Computed values

Q: What does RPBE give for a C dangling bond back-bonded to three Si atoms near the SiO₂/4H-SiC(11̄00) interface (0.2 Å into the 4H-SiC from interface 1, total charge 0, reaction: C• + H2 → C-H + H) (remark: one path at one site in one model; the same calculation in HSE06 missed its lab check)?
A: The energy of the initial state relative to the neutral dangling bond alone and H2 in the gas is 0.14 eV, the energy of the transition state relative to the neutral dangling bond alone and H2 in the gas is 0.75 eV, the energy of the final state relative to the neutral dangling bond alone and H2 in the gas is 0.31 eV and the reaction energy from separated reactants to separated products is 0.22 eV.